CdHg6ZnS8 (P-42m, #111) | r2SCAN | unit-cell edge length a: 5.847 Å | c: 11.71 Å
chalcopyrite zinc tin arsenide, platinum replacing tin, 1 in 8 | r2SCAN | unit-cell edge length a: 5.872 Å | c: 11.51 Å | average distance from the dopant site to its 4 nearest neighbors: 2.421 Å | lattice volume change on a per-atom basis: -1.896 %
Ti6Ru7Al16 (Fm-3m, #225) | r2SCAN | unit-cell edge length a: 12.07 Å
LaMn2GeSi (I4mm, #107) | r2SCAN | unit-cell edge length a: 4.028 Å | c: 11.11 Å
PdTl2F5 (P4/mmm, #123) | r2SCAN | unit-cell edge length a: 5.980 Å | c: 4.229 Å
Co3Ni2Cu2 (R3m, #160), iridium replacing cobalt (next to 9 Co and 3 Ni), 8.33% Ir | r2SCAN | unit-cell edge length a: 2.492 Å | c: 43.22 Å | average distance from the dopant site to its 12 nearest neighbors: 2.504 Å | lattice volume change on a per-atom basis: 1.761 %
CuIn2AsSe2 (I-4m2) | r2SCAN | unit-cell edge length a: 4.208 Å | c: 17.55 Å
CsHfTe2 (R3m, #160) | r2SCAN | unit-cell edge length a: 4.183 Å | c: 27.18 Å | density: 6.852 g cm⁻³ | mean nearest-neighbour distance: 3.126 Å | mean Cs–neighbor distance (6 nearest neighbors): 3.747 Å